Compound & Space group & Case & Method & Remark & Result \\
\hline
the aqueous cleavage of the Ga-P bond of Ga(OH)2(H2O)-PH2 (a cluster model of GaP) by acid hydrolysis with H3O⁺ & - & 3 further explicit waters, etchant at 1 mol/L, hydrolysis & DLPNO-CCSD(T)/CBS//B3LYP-D4 plus ωB97M-V/SMD solvation & this method missed its lab check; includes the metal's uptake of water; the metal may hold too few waters & Gibbs energy of the reactant complex relative to the separated reactants (25 °C) -9.6 kJ/mol; Gibbs energy of the first transition state relative to the separated reactants (H transfer, 25 °C) 57.5 kJ/mol; Gibbs energy of the intermediate relative to the separated reactants (with the bond whole and no new group other than water on the metal, 25 °C) 8.6 kJ/mol; Gibbs energy of the product complex relative to the separated reactants (25 °C) -6.6 kJ/mol \\
Mg2Ru5B4 & Pbam & r2SCAN structure, axes c < a < b & HSE06 & - & ballistic conductance per area (across the (001) plane) 0.379 ×10¹⁵ S/m²; ballistic conductance per area (across the (100) plane) 0.238 ×10¹⁵ S/m²; ballistic conductance per area (across the (010) plane) 0.347 ×10¹⁵ S/m²; ballistic conductance per area (across the (110) plane) 0.304 ×10¹⁵ S/m²; ballistic conductance per area (across the (101) plane) 0.370 ×10¹⁵ S/m²; ballistic conductance per area (across the (011) plane) 0.380 ×10¹⁵ S/m² \\
gaseous Mo(SiH3)Cl3 & - & - & ωB97M-V//ωB97X-D3(BJ) & the singlet is spin-contaminated, so the true gap may be twice this & energy of the singlet relative to the triplet 38.2 kJ/mol \\
diamond-cubic germanium & - & complex of an O interstitial and As on a lattice site, lowest-energy configuration for each charge state & HSE06 & - & relaxation volume (charge +1, Fermi level at the valence band top) 15.5 Å³; relaxation volume (charge +1, Fermi level at the conduction band bottom) 23.7 Å³; slope of the formation energy with tensile biaxial strain in the (001) plane (charge +1, Fermi level at the valence band top, minimum over orientations) -96 meV/%; slope of the formation energy with tensile biaxial strain in the (001) plane (charge +1, Fermi level at the valence band top, maximum over orientations) -88 meV/%; slope of the formation energy with tensile strain under uniaxial stress along [110] (charge +1, Fermi level at the valence band top, minimum over orientations) -84 meV/%; slope of the formation energy with tensile strain under uniaxial stress along [110] (charge +1, Fermi level at the valence band top, maximum over orientations) -4 meV/% \\
nitrogen incorporated in place of oxygen in an amorphous oxide of In, Ga and Zn in the atomic ratio 4:2:3 & - & first shell of the O site before the defect is introduced: Zn at 2.08 Å, In at 2.11, 2.18 and 2.21 Å & DD-PBE0 & a learned potential made the glass; not checked against measurements, and a related check on crystals missed; one site in one model & transition level below conduction band (+1/-1) 1.12 eV; transition level above valence band (+1/-1) 1.82 eV \\
SrPb & No. 63 & r2SCAN-optimized geometry with lattice parameters c < a < b & HSE06 & - & mean Fermi velocity 6.94 ×10⁵ m/s \\
reaction SiH2Cl2* → SiH2Cl* + Cl* on Si-terminated CoSi2(111) precovered with 6.3 CH2CHCH2 per nm² & - & simulation cell of 1.12 nm² in the surface plane & harmonic transition-state theory on RPBE//rev-vdW-DF2 & the surface itself rearranges; the layer rearranges into a higher form than its reference, and a lower one may exist; the search may have missed a lower arrangement of the layer; only an estimate, as no saddle converged; the reactant is unbound in this method, so this means little & log10 of the forward rate constant in s⁻¹ (200 °C) -80.7; log10 of the forward rate constant in s⁻¹ (300 °C) -64.8; log10 of the forward rate constant in s⁻¹ (400 °C) -53.6 \\
Mg–Sb pair (neutral atoms, isolated) & - & spin-polarized (unrestricted), lowest state found & scalar-relativistic r2SCAN & - & expectation value of S² (0.2 Å apart) 0.75; expectation value of S² (0.25 Å apart) 0.75; expectation value of S² (0.3 Å apart) 3.76; expectation value of S² (0.35 Å apart) 0.75; expectation value of S² (0.45 Å apart) 0.75; expectation value of S² (0.5 Å apart) 0.75 \\
wurtzite zinc monoxide & No. 186 & interstitial Na (Na$_{i}$) diffusion, path: the lowest for long-range travel within one plane, charge +1 & HSE06 & not checked against measurements & migration barrier 0.94 eV \\
bare α-Al$_{2}$O$_{3}$(0001) slab & - & ordered monolayer of the carboxylic acid C7H6O2 (R-COOH → RCOO* + H*, R = phenyl, H* on a surface anion), molecules packed at 2.56 per nm², 1 to a cell & BEEF-vdW on rev-vdW-DF2 geometries & this kind of calculation missed its lab check; such changes were mostly too negative & change in work function on coating (the step in the vacuum level, with no band bending) -0.28 eV \\
N on O's site in amorphous In-Ga-Zn oxide (In:Ga:Zn = 1:2:1) & - & at an O site originally bonded to Ga at 1.82 Å, Ga at 1.85 Å, Ga at 2.09 Å, Fermi level at the conduction band minimum, against ½N2 and ½O2 & HSE06 & a learned potential made the glass; not checked against measurements, and a related check on crystals missed; one site in one model; includes a lasting rearrangement of the glass & formation energy (charge +1) 4.55 eV \\
Ni$_{2}$Al$_{3}$ & No. 164 & substitutional Mg on the Al site, crystallographic position 2d, occupied by Al in the ideal crystal & LAK + defect scattering theory & not checked against measurements & residual resistivity in the dilute limit (averaged over directions) 2.49 μΩ cm per at.% \\
reaction Ru(CH3)Cp(CO)2* → Ru(CH3)(CO)2* + (Cp)* on Ru(0001) & - & - & harmonic transition-state theory on rev-vdW-DF2 & this method missed its lab check on barriers; it probably has a faster way to split; DFT didn't follow the whole path & log10 of the forward rate constant in s⁻¹ (200 °C) 6.0; log10 of the forward rate constant in s⁻¹ (300 °C) 7.3; log10 of the forward rate constant in s⁻¹ (400 °C) 8.2; log10 of the backward rate constant in s⁻¹ (300 °C, per site at unit coverages) -3.2; log10 of the reaction probability per collision from the gas (300 °C) 0.0 \\
reaction Ti(N(CH3)2)2* → Ti(N(CH3)2)* + N(CH3)2* on Al-terminated γ-TiAl(110) & - & - & rev-vdW-DF2 & this method missed its lab check & activation barrier from the adsorbed reactant 1.15 eV \\
monoclinic HfO2 & P21/c & interstitial C, charge +2 & r2SCAN & - & Bader charge of O (mean over 2 atoms 1.3 Å from the defect's centre) -1.31 e; Bader charge of Hf (one atom 2.3 Å from the defect's centre) 2.63 e; Bader charge of O (one atom 2.4 Å from the defect's centre) -1.32 e; Bader charge of O (mean over 2 atoms 2.5 Å from the defect's centre) -1.27 e; Bader charge of Hf (one atom 2.6 Å from the defect's centre) 2.61 e; Bader charge of O (one atom 2.7 Å from the defect's centre) -1.35 e \\
α-cristobalite SiO2(101) with 4.9 single silanols per nm² & - & C atom (in C12H15Hf; bonded to 3 C and Hf; one of 2 alike) of the adsorbed product of the step O-Hf(MeCp)2(OMe)* → O-HfH(MeCp)2* + H2C=O (earlier: Hf(MeCp)2Me(OMe) binds at O-H and loses Me as CH4), coverage 0.61 per nm² & r2SCAN on r2SCAN+rVV10 geometries & the product may have lower forms & Bader charge of C (ground state) -0.14 e; Bader charge of C (with the core hole, counting its charge) -1.25 e; adsorbate's gain of Bader electrons with the core hole (which overstates the charge transfer) 0.09 \\
O-deficient, Ca-doped monoclinic HfO$_{2}$ (P21/c), 3.12% of cation sites holding Ca and 1.56% of O sites empty for charge neutrality & - & epitaxially strained to the (001) plane of the polar phase at 0% biaxial strain, in its own lowest-energy orientation, single Hf$_{31}$CaO$_{63}$ SQS & r2SCAN+rVV10 & not checked against measurements & energy relative to the polar Pca21 film -32.1 meV per formula unit \\
interstitial F in non-crystalline In-Zn oxide of metal ratio In:Zn = 1:5 & - & fluoride site at q = -1, F–Zn bond lengths 2.06, 2.07 and 2.08 Å, E$_{F}$ at the CBM, referenced to ½F$_{2}$ & HSE06 (relaxed in HSE06) & a learned potential made the glass; not checked against measurements; one site in one model & formation energy (charge -1) -3.31 eV \\
clean Mo(110) surface & - & surface Mo atom (bonded to 10 Mo, and to 2 C of the adsorbate; level with the adsorbate-free surface's top heavy atom; one of 2 alike) beside the adsorbed product of the step W(CO)5* → W(CO)4* + CO* (earlier: W(CO)6 dissociates at its bond to CO), surface coverage 0.89 nm⁻² & r2SCAN ΔSCF on r2SCAN+rVV10 geometries & its lab check passed, but had no case like this; the product may have lower forms & core-level Mo 3d5/2 binding energy (from the Fermi level, calibrated to one measured line) 227.61 eV; core-level Mo 3d5/2 binding-energy shift (relative to the substrate's own line) -0.29 eV; initial-state part of the Mo 3d5/2 shift (relative to the substrate's own line) -0.29 eV; final-state (screening) part of the Mo 3d5/2 shift (relative to the substrate's own line) 0.00 eV \\
the gas-phase dissociative ionization e⁻ + SiHCl → SiCl + H⁺ + 2 e⁻ & - & - & B2GP-PLYP-D3(BJ)//ωB97X-D3(BJ) & not checked against measurements & thermochemical threshold energy at 0 K 16.58 eV \\
an O vacancy near the interface of HfO2/SiO2 on Si(110) & - & 4.8 Å into the amorphous HfO2 from interface 2, the first interface of SiO2 with HfO2, at a site bonded to 3 Hf & HSE06 & one site in one model; one charge is only metastable; this method missed its lab check; includes rebonding & vertical level above valence band of Si (charge 0 to +1) 0.34 eV; relaxation energy after the vertical transition (charge 0 to +1) 0.90 eV; mass-weighted displacement ΔQ between the charge states (+1/0) 11.6 amu^½ Å \\
H interstitial near where pseudomorphic Al$_{0.25}$Ga$_{0.75}$N meets the (0001) face of GaN & - & 2.7 Å into the GaN from interface 1, the Ga face, (0001), of GaN against Al0.25Ga0.75N, bonded to 1 Ga + 1 N at charge +1, bonded to 3 Ga at charge -1 & r2SCAN & one site in one model; the same calculation in HSE06 missed its lab check & effective correlation energy U (charge 0) -1.50 eV \\
the aqueous half-reaction [Sn(OH)3(H2O)3]⁺ + 2 H⁺ + 2 e⁻ ⇌ [Sn(OH)(H2O)3]⁺ + 2 H2O & - & - & PBE0-D3(BJ)/SMD//B3LYP-D4 with 12 explicit outer waters & the method's mean absolute error on like measurements is 0.19 V; a structure keeps a stray imaginary mode & standard reduction potential vs SHE 0.21 V \\
H-covered (0001) surface of GaN & - & reaction CH3(g) + H* → CH4(g) (abstraction by a radical) at a surface Ga atom, 0.75 ML H coverage, 1.05 nm² surface cell & r2SCAN+rVV10 & this method missed its lab check on barriers & activation barrier (from the adsorbed state) 0.82 eV; transition-state energy (relative to the separated reactants) -0.07 eV; reverse barrier (from the adsorbed products) 1.39 eV \\